Simulation summary

Task: estimate the r²SCAN result for the Br(i) defect in Ni2Si (Pnma, no. 62) (most stable site, Br takes a site of Si and pushes that atom out, Br next to 9 Ni and 1 Si, host Si/Ni displaced off the lattice sites).
Answer: shortest Br-Ni distance 2.29 Å, shortest Br-Si distance 2.65 Å, distance of Br from the nearest ideal Si site (a vacated one) 0.33 Å and distance of Br from the nearest vacated Ni site 2.8 Å